Relaxed structures from a DFT study of Be on Si's site at the Si core of the 90° Shockley partial in SiC (F-43m)

They can include metastable forms and reference structures, such as a clean host or a free molecule. Learned potentials proposed many of the starting structures, and made any amorphous part.

The defect in the dipole's cell (BeC288Si287, charge +3, net moment 1 μB), relaxed in r2SCAN:
576
Lattice="15.0888 -15.1411 0.0158 16.9147 15.1411 -0.0209 0 0 12.3218" pbc="T T T"
C 8.443 -7.89 0.015
Si 15.608 -7.256 0.005
Si 20.907 -7.243 0.005
C 15.641 -5.363 0.004
C 20.928 -5.375 0.007
Si 22.702 -4.778 0.023
Si 6.622 -4.699 0.008
Si 17.43 -4.734 0.002
C 22.753 -2.896 0.022
C 27.855 -2.914 0.004
C 6.578 -2.779 0.002
Si 2.905 -2.202 0.003
Si 6.171 0.424 0.002
Si 11.019 0.506 0.012
C 16.255 2.211 -0.006
C 27.275 2.155 0.001
C 5.897 2.276 -0.003
C 11.006 2.309 0.001
Si 12.807 2.901 0.001
C 18.146 4.734 -0.002
C 23.547 4.677 0.026
C 7.582 4.807 -0.005
C 12.845 4.755 0.006
Si 25.351 5.32 0.002
Si 9.343 5.407 -0.004
Si 14.623 5.378 0.002
Si 19.949 5.354 0.002
C 9.343 7.251 0.004
C 14.633 7.253 0.005
C 19.97 7.256 -0.001
Si 11.107 7.863 0.021
Si 16.403 7.889 -0.002
Si 21.762 7.884 0.004
C 11.087 9.72 0.048
C 16.373 9.777 -0.007
C 21.749 9.798 -0.006
Si 12.834 10.36 0.004
Si 18.139 10.41 -0.011
Si 23.543 2.751 0.062
Si 24.526 -2.32 0.169
C 25.06 -0.498 0.604
C 26.597 -0.492 1.312
C 13.066 -12.937 1.54
Si 14.824 -12.295 1.544
C 14.746 -10.407 1.545
C 20.035 -10.355 1.535
Si 16.508 -9.769 1.546
C 11.131 -7.892 1.547
C 16.494 -7.884 1.545
C 21.776 -7.866 1.546
Si 12.929 -7.261 1.547
Si 18.262 -7.247 1.544
C 12.962 -5.354 1.546
C 18.291 -5.367 1.543
C 7.555 -5.307 1.547
Si 9.37 -4.694 1.525
Si 14.769 -4.735 1.544
Si 20.066 -4.747 1.546
C 20.144 -2.865 1.538
C 3.856 -2.807 1.55
C 9.419 -2.765 1.49
C 14.865 -2.837 1.542
Si 11.297 -2.193 1.522
Si 16.688 -2.208 1.536
C 22.164 -0.38 1.486
C 11.595 -0.288 1.534
C 16.908 -0.319 1.519
Si 18.748 0.312 1.494
Si 30.191 0.312 1.501
Si 3.511 0.358 1.542
Si 13.459 0.353 1.533
Si 8.467 0.535 1.544
C 3.277 2.234 1.528
C 13.617 2.225 1.538
C 18.946 2.199 1.525
C 8.417 2.339 1.54
Si 26.272 2.721 1.548
Si 20.789 2.803 1.53
Si 4.984 2.928 1.523
Si 15.417 2.857 1.537
C 15.485 4.738 1.54
C 20.841 4.707 1.54
C 26.245 4.66 1.537
C 10.209 4.781 1.545
Si 6.693 5.429 1.521
Si 11.983 5.385 1.55
Si 17.273 5.371 1.538
C 22.668 7.247 1.547
C 17.291 7.261 1.538
Si 13.75 7.877 1.547
Si 19.075 7.89 1.537
C 13.72 9.751 1.546
C 19.054 9.791 1.532
Si 15.471 10.397 1.533
Si 20.834 10.427 1.532
C 15.387 12.283 1.518
Si 17.127 12.929 1.516
C 16.925 14.822 1.501
Si 11.133 -9.812 1.55
Si 23.547 -7.278 1.554
Si 7.545 -7.248 1.557
C 23.545 -5.437 1.56
Si 25.296 -4.83 1.625
Si 21.922 -2.269 1.552
Si 26.971 -2.327 1.552
Si 5.64 -2.149 1.555
C 5.398 -0.246 1.561
Si 10.189 2.94 1.562
Si 22.652 5.321 1.565
C 11.987 7.242 1.557
C 25.267 -2.99 1.714
C 24.383 2.105 1.654
Si 23.918 0.232 1.866
C 9.117 -0.302 3.032
C 29.297 -0.336 3.002
Si 21.332 0.269 3.016
Si 27.41 0.264 2.957
C 15.728 -12.927 3.083
Si 17.468 -12.279 3.087
C 12.055 -10.426 3.087
C 17.401 -10.4 3.086
Si 13.836 -9.785 3.085
Si 19.147 -9.747 3.085
C 8.443 -7.893 3.095
C 13.824 -7.888 3.086
C 19.133 -7.881 3.086
Si 15.608 -7.257 3.085
Si 20.894 -7.258 3.086
Si 10.238 -7.25 3.088
C 15.642 -5.365 3.084
C 20.903 -5.407 3.087
C 10.258 -5.319 3.082
Si 22.67 -4.837 3.092
Si 6.657 -4.662 3.092
Si 12.077 -4.718 3.086
Si 17.43 -4.735 3.083
C 22.675 -3.014 3.088
C 27.858 -2.9 3.098
C 12.149 -2.803 3.088
C 17.524 -2.846 3.079
C 6.663 -2.675 3.089
Si 2.886 -2.201 3.079
Si 8.596 -2.153 3.062
Si 14.008 -2.204 3.083
Si 19.32 -2.222 3.076
C 2.665 -0.305 3.066
C 14.23 -0.311 3.085
C 19.528 -0.334 3.054
Si 0.843 0.326 3.058
Si 16.079 0.328 3.07
Si 10.856 0.369 3.109
C 11.008 2.24 3.081
C 16.263 2.211 3.073
C 21.649 2.155 3.093
C 27.251 2.161 3.06
C 5.821 2.37 3.077
Si 18.078 2.842 3.07
Si 29.039 2.815 3.056
Si 12.786 2.87 3.084
Si 7.553 3.01 3.071
C 12.841 4.739 3.086
C 18.15 4.734 3.076
C 23.544 4.676 3.126
C 7.573 4.836 3.065
Si 25.352 5.316 3.084
Si 9.34 5.419 3.082
Si 14.618 5.371 3.082
Si 19.954 5.354 3.079
C 14.63 7.247 3.084
C 9.341 7.262 3.084
C 19.977 7.262 3.077
Si 11.11 7.858 3.103
Si 16.4 7.885 3.079
Si 21.772 7.894 3.083
C 11.096 9.705 3.128
C 16.369 9.773 3.073
C 21.77 9.825 3.073
Si 12.833 10.363 3.092
Si 18.133 10.406 3.069
C 18.046 12.298 3.058
Si 14.476 12.917 3.05
Si 6.022 0.532 3.178
Si 23.531 2.752 3.183
Si 24.358 -2.343 3.266
C 23.841 -0.511 3.73
Si 8.128 0.544 4.326
C 22.298 -0.5 4.402
C 26.742 -0.38 4.542
C 13.049 -12.94 4.618
Si 14.814 -12.3 4.623
C 14.74 -10.411 4.627
C 20.031 -10.353 4.638
Si 11.152 -9.79 4.629
Si 16.504 -9.771 4.627
C 11.141 -7.88 4.627
C 16.49 -7.887 4.627
C 21.777 -7.862 4.63
Si 7.544 -7.251 4.636
Si 12.934 -7.255 4.626
Si 18.259 -7.251 4.627
Si 23.548 -7.268 4.641
C 12.966 -5.351 4.624
C 18.286 -5.374 4.625
C 23.547 -5.42 4.645
C 7.553 -5.313 4.632
Si 20.06 -4.761 4.626
Si 9.366 -4.693 4.635
Si 14.771 -4.733 4.624
C 20.131 -2.889 4.62
C 3.826 -2.831 4.616
C 9.405 -2.755 4.647
C 14.866 -2.837 4.622
Si 21.905 -2.326 4.61
Si 26.966 -2.27 4.628
Si 5.592 -2.165 4.617
Si 16.686 -2.207 4.619
C 16.896 -0.318 4.614
Si 3.438 0.344 4.626
Si 13.434 0.347 4.643
Si 18.723 0.316 4.599
Si 30.164 0.309 4.562
C 3.262 2.231 4.619
C 13.62 2.222 4.623
C 18.932 2.204 4.614
C 8.429 2.346 4.577
Si 20.768 2.816 4.618
Si 26.343 2.801 4.634
Si 4.968 2.93 4.622
Si 10.183 2.931 4.604
Si 15.418 2.853 4.617
C 15.485 4.735 4.62
C 20.833 4.716 4.624
C 26.282 4.705 4.619
C 10.212 4.779 4.615
Si 22.645 5.331 4.647
Si 6.69 5.432 4.612
Si 11.983 5.385 4.627
Si 17.273 5.367 4.617
C 11.988 7.242 4.639
C 17.289 7.256 4.618
C 22.664 7.251 4.628
Si 13.751 7.874 4.626
Si 19.072 7.883 4.617
C 13.722 9.745 4.625
C 19.044 9.78 4.61
Si 15.469 10.398 4.612
Si 20.821 10.413 4.61
C 15.382 12.287 4.597
Si 17.121 12.93 4.594
C 16.911 14.823 4.571
Si 25.305 -4.818 4.683
C 25.283 -2.97 4.738
Si 11.289 -2.179 4.653
C 5.216 -0.284 4.65
C 11.569 -0.28 4.683
C 24.559 2.139 4.738
Si 24.992 0.258 4.95
C 7.882 -0.277 6.007
Si 21.506 0.26 6.044
Si 8.335 -2.166 6.123
C 19.614 -0.337 6.099
C 29.377 -0.339 6.121
Si 27.575 0.262 6.077
C 21.682 2.156 6.135
C 5.88 2.261 6.141
Si 7.581 2.971 6.12
C 7.576 4.809 6.141
Si 18.132 10.404 6.149
C 18.043 12.297 6.139
Si 14.481 12.908 6.139
C 15.721 -12.928 6.167
Si 17.46 -12.278 6.168
C 12.059 -10.42 6.17
C 17.4 -10.396 6.17
Si 13.838 -9.782 6.169
Si 19.147 -9.736 6.171
C 8.443 -7.892 6.176
C 13.825 -7.885 6.167
C 19.14 -7.868 6.171
Si 10.24 -7.255 6.169
Si 15.608 -7.256 6.167
Si 20.906 -7.243 6.172
C 15.642 -5.363 6.165
C 20.927 -5.375 6.171
C 10.268 -5.334 6.164
Si 22.702 -4.779 6.184
Si 6.606 -4.716 6.168
Si 12.085 -4.728 6.167
Si 17.43 -4.734 6.164
C 22.754 -2.896 6.183
C 27.854 -2.914 6.165
C 6.54 -2.808 6.158
C 12.173 -2.823 6.171
C 17.528 -2.844 6.159
Si 2.883 -2.208 6.161
Si 14.017 -2.207 6.166
Si 19.331 -2.22 6.152
C 2.641 -0.313 6.169
C 14.243 -0.315 6.173
Si 0.818 0.324 6.151
Si 16.069 0.325 6.156
Si 6.05 0.383 6.151
Si 10.939 0.511 6.237
C 16.257 2.21 6.159
C 27.275 2.155 6.163
C 11.035 2.334 6.158
Si 18.071 2.843 6.154
Si 23.543 2.75 6.223
Si 29.05 2.825 6.152
Si 12.815 2.905 6.16
C 18.145 4.732 6.16
C 23.547 4.676 6.187
C 12.853 4.762 6.166
Si 25.351 5.319 6.163
Si 9.342 5.41 6.153
Si 14.626 5.381 6.162
Si 19.947 5.35 6.163
C 19.966 7.25 6.16
C 9.341 7.253 6.16
C 14.634 7.254 6.165
Si 11.107 7.864 6.181
Si 16.402 7.888 6.158
Si 21.756 7.876 6.165
C 11.086 9.721 6.208
C 16.368 9.774 6.153
C 21.737 9.784 6.153
Si 12.834 10.361 6.164
Si 24.527 -2.32 6.33
C 25.061 -0.498 6.765
C 26.598 -0.493 7.473
Si 8.642 0.545 7.472
C 22.165 -0.381 7.646
C 8.443 2.351 7.644
C 13.064 -12.938 7.705
Si 14.821 -12.296 7.708
C 14.744 -10.408 7.709
C 20.041 -10.374 7.703
Si 11.132 -9.813 7.712
Si 16.506 -9.768 7.709
C 11.131 -7.894 7.71
C 16.493 -7.884 7.707
C 21.778 -7.879 7.708
Si 7.544 -7.251 7.717
Si 12.929 -7.263 7.709
Si 23.547 -7.282 7.715
Si 18.261 -7.247 7.709
C 12.964 -5.358 7.708
C 18.291 -5.367 7.706
C 23.544 -5.44 7.721
C 7.549 -5.314 7.705
Si 9.358 -4.678 7.685
Si 14.77 -4.737 7.706
Si 20.066 -4.748 7.709
C 20.145 -2.866 7.7
C 3.832 -2.825 7.707
C 14.868 -2.84 7.706
C 9.385 -2.727 7.652
Si 21.923 -2.27 7.713
Si 26.971 -2.327 7.713
Si 5.611 -2.194 7.712
Si 11.287 -2.182 7.692
Si 16.689 -2.208 7.698
C 5.343 -0.291 7.717
C 16.913 -0.32 7.683
Si 13.439 0.344 7.715
Si 18.75 0.312 7.656
Si 30.187 0.311 7.668
Si 3.458 0.351 7.698
C 3.279 2.23 7.691
C 13.612 2.221 7.704
C 18.946 2.198 7.687
Si 26.272 2.72 7.71
Si 20.789 2.801 7.692
Si 4.996 2.909 7.67
Si 15.411 2.854 7.7
Si 10.191 2.971 7.694
C 15.483 4.735 7.702
C 20.84 4.705 7.701
C 26.245 4.66 7.698
C 10.215 4.805 7.701
Si 22.651 5.318 7.726
Si 6.701 5.411 7.688
Si 11.986 5.394 7.707
Si 17.27 5.368 7.7
C 11.989 7.249 7.718
C 22.666 7.244 7.707
C 17.288 7.257 7.699
Si 13.751 7.88 7.707
Si 19.07 7.884 7.698
C 13.72 9.753 7.708
C 19.044 9.782 7.692
Si 15.47 10.397 7.694
Si 20.822 10.412 7.691
C 15.385 12.282 7.681
Si 17.123 12.928 7.68
C 16.917 14.821 7.675
Si 25.295 -4.831 7.786
C 11.597 -0.293 7.755
C 24.383 2.104 7.815
C 25.267 -2.991 7.875
Si 23.918 0.231 8.026
Si 27.409 0.264 9.12
C 15.734 -12.927 9.247
Si 17.474 -12.278 9.249
C 12.055 -10.426 9.249
C 17.404 -10.401 9.249
Si 13.835 -9.786 9.248
Si 19.152 -9.756 9.247
C 13.824 -7.89 9.247
C 19.136 -7.888 9.247
Si 15.607 -7.258 9.247
Si 20.897 -7.266 9.248
Si 10.235 -7.246 9.247
C 15.643 -5.366 9.245
C 20.904 -5.413 9.248
C 10.255 -5.311 9.238
Si 6.648 -4.675 9.247
Si 12.077 -4.721 9.245
Si 17.43 -4.735 9.244
C 22.675 -3.016 9.249
C 12.149 -2.812 9.246
C 17.526 -2.847 9.24
C 6.637 -2.716 9.239
Si 2.889 -2.208 9.245
Si 14.008 -2.209 9.243
Si 19.321 -2.222 9.237
Si 8.521 -2.103 9.218
C 2.678 -0.308 9.246
C 14.244 -0.317 9.248
C 19.532 -0.335 9.215
C 29.294 -0.337 9.168
C 8.767 -0.218 9.151
Si 0.842 0.326 9.231
Si 16.086 0.326 9.233
Si 21.334 0.269 9.177
Si 5.943 0.492 9.236
C 16.261 2.21 9.236
C 27.25 2.161 9.222
C 5.877 2.3 9.224
C 10.979 2.261 9.233
Si 18.077 2.841 9.231
Si 29.038 2.815 9.219
Si 7.623 2.938 9.238
Si 12.768 2.871 9.238
C 12.836 4.741 9.246
C 18.149 4.732 9.237
C 7.581 4.792 9.222
Si 25.352 5.317 9.246
Si 9.34 5.413 9.243
Si 14.615 5.37 9.241
Si 19.952 5.352 9.241
C 14.629 7.247 9.245
C 9.339 7.258 9.247
C 19.974 7.258 9.238
Si 16.399 7.885 9.239
Si 21.769 7.889 9.243
C 16.369 9.773 9.235
C 21.762 9.815 9.232
Si 18.133 10.405 9.231
C 18.048 12.299 9.222
Si 14.475 12.917 9.213
C 8.442 -7.893 9.256
Si 22.671 -4.84 9.254
C 27.857 -2.901 9.261
Si 10.718 0.406 9.255
C 21.65 2.155 9.255
Si 23.532 2.752 9.345
C 23.543 4.676 9.288
Si 11.11 7.857 9.264
C 11.095 9.704 9.29
Si 12.833 10.363 9.254
Si 24.358 -2.345 9.427
C 23.841 -0.512 9.891
C 22.298 -0.501 10.563
C 26.74 -0.381 10.704
Si 30.165 0.309 10.726
Be 8.427 0.605 10.729
C 16.915 14.823 10.738
C 13.051 -12.94 10.779
Si 14.817 -12.299 10.784
C 14.741 -10.411 10.788
C 20.047 -10.372 10.789
Si 11.151 -9.789 10.789
Si 16.505 -9.771 10.788
C 11.14 -7.879 10.785
C 16.49 -7.887 10.787
C 21.782 -7.876 10.789
Si 12.934 -7.256 10.786
Si 18.259 -7.252 10.785
Si 23.549 -7.273 10.803
Si 7.544 -7.248 10.797
C 12.967 -5.354 10.782
C 18.286 -5.375 10.785
C 23.547 -5.424 10.807
C 7.552 -5.311 10.79
Si 20.06 -4.762 10.785
Si 25.305 -4.82 10.845
Si 9.361 -4.679 10.786
Si 14.772 -4.736 10.783
C 20.131 -2.89 10.781
C 3.849 -2.817 10.781
C 14.869 -2.84 10.78
C 9.394 -2.734 10.786
Si 21.906 -2.326 10.771
Si 26.965 -2.27 10.79
Si 5.633 -2.184 10.776
Si 11.273 -2.192 10.794
Si 16.689 -2.208 10.778
C 5.395 -0.279 10.787
C 11.513 -0.287 10.788
C 16.905 -0.319 10.774
Si 18.727 0.316 10.759
Si 3.488 0.358 10.783
Si 13.435 0.351 10.776
C 3.291 2.233 10.774
C 13.605 2.223 10.78
C 18.933 2.204 10.775
C 8.436 2.326 10.768
Si 20.769 2.817 10.779
Si 26.342 2.801 10.795
Si 5.007 2.911 10.789
Si 10.15 2.937 10.763
Si 15.412 2.854 10.775
C 15.482 4.736 10.781
C 20.834 4.717 10.786
C 26.281 4.706 10.781
C 10.216 4.785 10.781
Si 22.645 5.332 10.808
Si 6.707 5.412 10.77
Si 11.98 5.387 10.786
Si 17.272 5.368 10.778
C 11.989 7.243 10.801
C 17.29 7.257 10.779
C 22.664 7.253 10.789
Si 13.751 7.875 10.786
Si 19.074 7.886 10.778
C 13.724 9.745 10.787
C 19.05 9.786 10.771
Si 15.471 10.399 10.774
Si 20.83 10.418 10.771
C 15.385 12.288 10.759
Si 17.126 12.93 10.758
C 25.282 -2.971 10.899
C 24.558 2.139 10.9
Si 24.991 0.258 11.112
Si 21.506 0.26 12.206
Si 27.575 0.262 12.238
C 15.731 -12.926 12.322
Si 17.471 -12.278 12.328
C 12.059 -10.418 12.33
C 17.405 -10.397 12.326
Si 13.838 -9.781 12.33
Si 19.152 -9.738 12.324
C 13.824 -7.885 12.328
C 19.142 -7.869 12.324
Si 10.24 -7.254 12.326
C 10.268 -5.333 12.316
Si 12.085 -4.729 12.322
C 12.174 -2.822 12.316
C 17.528 -2.844 12.319
Si 14.018 -2.209 12.318
Si 19.332 -2.22 12.312
Si 8.391 -2.146 12.306
C 2.695 -0.307 12.32
C 8.119 -0.257 12.306
C 14.24 -0.314 12.313
C 19.616 -0.337 12.26
C 29.376 -0.34 12.281
Si 0.842 0.327 12.305
Si 16.073 0.326 12.307
C 21.682 2.156 12.296
Si 18.072 2.844 12.313
Si 29.05 2.826 12.311
Si 7.605 2.964 12.278
C 18.058 12.304 12.301
Si 14.481 12.908 12.3
